Calculated properties

| formula | symmetry | system | theory | remark | result |
|---|---|---|---|---|---|
| zinc-blende GaAs | F-43m | complex formed by an arsenic vacancy defect and a substitutional carbon impurity at the arsenic site, net spin 0 μB at charge 0 and 1 μB at charge -1, in a metastable form at charge 0 | HISS | one charge is never the lowest (negative U); such values missed their lab check | vertical optical transition energy for electron ionization at q = -1 0.79 eV; vertical emission energy for recombination of a valence band hole with the defect in charge state -1 0.93 eV |
| HfZrO4 | Pc | complex formed by a substitutional strontium impurity at the hafnium site and a substitutional carbon impurity at the oxygen site, polar orthorhombic phase, Hf and Zr in alternate (001) planes, charge +1, spin 1/2, on the O site with 2 Hf and 2 Zr at a mean 2.19 Å, about C1 symmetry, nucleus: Hf with 6 O at 2.04 to 2.18 Å and 1 C at 2.36 Å, 2.36 Å from the atom with the most spin | DD-PBE0 on HSE06 geometries | this charge is never the stable one; the isotropic part lacks core polarization | A_iso(¹⁷⁷Hf) 4.21 MHz; axial part (A∥ − A_iso)/2 of the ¹⁷⁷Hf hyperfine tensor 4.07 MHz |
| clean GaN(10-10) | - | reaction NH3(g) → NH2* + H* (dissociative adsorption; NH2 goes to the In atom and H to the N atom) at two bonded surface atoms (bare In and bare N), 1.32 nm² cell | HSE06-D3(BJ)//r²SCAN+rVV10 | not checked against measurements | adsorption energy before reaction (negative if bound) -1.69 eV; product energy referenced to the separated reactants -2.11 eV |
| O vacancy near the HfO2/SiO2/Si0.75Ge0.25(001) interface (Si0.75Ge0.25 strained to Si) | - | 0.9 Å into the amorphous SiO2 from interface 1, the upper (001) face of Si0.75Ge0.25 against SiO2, at a site bonded to 2 Si, Fermi level at the VBM of Si0.75Ge0.25, against O2 molecules | HSE06 hybrid DFT | one site in one model; not checked against measurements | E^f (q = 0) 5.27 eV |
| pristine TiN (100) facet | - | surface Ti atom (bonded to 5 N, and to O of the adsorbate; level with the adsorbate-free surface's top heavy atom; one of 2 alike) beside reacted BuPO3H2 (split into C4H10O3P (on Ti) and H (on Ti)), coverage 0.56 per nm² | r²SCAN ΔSCF on r²SCAN+rVV10 geometries | its lab check passed, but had no case like this; other products may be lower | titanium 2p3/2 core-electron binding energy shift (ΔCEBE) from the same level in the substrate 0.53 eV; Ti 2p3/2 CLS in the initial-state approximation, relative to the substrate peak 0.62 eV; final-state relaxation term in BE(Ti 2p3/2) − BE(substrate Ti 2p3/2) -0.09 eV |
| hexagonal NbSi2 | P6_222 | substitutional cadmium impurity at the silicon site | optB86b-vdW on r²SCAN geometries | not checked against measurements | solution energy of Cd relative to bulk Cd and bulk Si 2.06 eV |
| step N2H4* → NH2NH* + H* on DMBD-precovered Ru(10-15) (1.2 DMBD/nm²) | - | 1.69 nm² cell, dmbd: 2,3-dimethylbutadiene | RPBE//rev-vdW-DF2 | not checked against measurements | ΔE of reaction with adsorbates at infinite separation -0.42 eV |
| B_Si with additional H near the SiO2/Si(001) interface of model 3 | - | 7.7 Å into the Si from interface 1 | HSE06 hybrid DFT | one site in one model | net spin moment of the cell at charge -1 1 μB; highest Hirshfeld atomic spin density, on Si, q = -1 0.23 μB |
| 1T-HfS2 | P-3m1 | Mn on Hf's site, with the pure elements as reservoirs | rev-vdW-DF2 with HSE06 band edges | not checked against measurements | formation energy with the Fermi level at midgap 3.40 eV; ground-state defect charge for E_F − E_V = E_g/2 0.00 e |
| hexagonal Ti2AlC | P6_3/mmc | substitutional magnesium impurity at the aluminum site | r2SCAN meta-GGA | not checked against measurements | solution energy of Mg relative to bulk Mg and bulk Al 1.23 eV |
| a-SiO2 (4.1 F/nm²) | - | N atom (bonded to C and N) of intact adsorbed 1,2,4-triazole, coverage 0.69 per nm² | r²SCAN ΔSCF on r²SCAN+rVV10 geometries | not checked against measurements; one small patch, and a learned potential made the glass; the surface is metastable, as it has a lower form | core-level N 1s binding-energy shift (relative to N bonded to C and N in gaseous triazole) 0.93 eV; initial-state part of the N 1s shift (relative to N bonded to C and N in gaseous triazole) 1.66 eV; final-state (screening) part of the N 1s shift (relative to N bonded to C and N in gaseous triazole) -0.73 eV |
| additional iridium atom in the amorphous TiSi2O6 matrix | - | Fermi level at mid-gap | PBEsol on r²SCAN geometries | not checked against measurements; a learned potential made the glass | stable charge state q 1 e |
| hexagonal La2O3 | P-3m1 | N on O's site next to N on O's site, charge +1, spin 1/2, on the O site with 6 La at a mean 2.73 Å and the O site with 4 La at a mean 2.39 Å, about Cs symmetry, nucleus: La with 2 N at 2.34 to 2.70 Å and 5 O at 2.35 to 3.01 Å, 2.7 Å from the atom with the most spin, mean of 2 alike | DD-PBE0 on HSE06 geometries | this charge is never the stable one | atomic spin population (Voronoi partitioning) 0.007 electrons |
| a-GaZnO (Ga:Zn = 1:5) | - | H atom (of a hydroxyl; nearest O at 0.965 and 2.69 Å; its O has Zn at 2.05 Å (which has 4 O), Zn at 2.13 Å (4 O), Zn at 2.47 Å (5 O)) at interstitial H (charge -1; as a hydroxyl; nearest metals Zn at 2.4 Å, Zn at 2.6 Å, Zn at 2.7 Å, Zn at 2.7 Å and Zn at 2.7 Å) | HSE06 on r²SCAN geometries | such values missed their lab check, which had only other elements; a learned potential made the glass; metals trap two of the electrons, and in HSE06 such forms are almost never as stable as charge +1; includes a lasting rearrangement of the glass | nuclear quadrupole coupling constant C_Q of ²H 0.310 MHz; η_Q 0.02 |
| gaseous P(SiMe3)Cl2 | - | name: dichloro(trimethylsilyl)phosphine | binary-encounter-Bethe (BEB) theory on Hartree-Fock orbitals with an ωB97M-V threshold | this method missed its lab check | peak value of the total electron ionisation cross-section Q_ion 21.1 Å² |
| monoclinic HfO2 | - | complex formed by an oxygen vacancy defect and a substitutional calcium impurity at the hafnium site, charge +1, spin 1/2, on the O site with 3 Hf at a mean 2.08 Å, about C1 symmetry, nucleus: Hf with 7 O at 2.02 to 2.24 Å, 2.12 Å from the atom with the most spin | PBEsol on HSE06 geometries | this charge is never the stable one; the isotropic part lacks core polarization | A_iso(¹⁷⁷Hf) -13.7 MHz; axial part (A∥ − A_iso)/2 of the ¹⁷⁷Hf hyperfine tensor -0.29 MHz |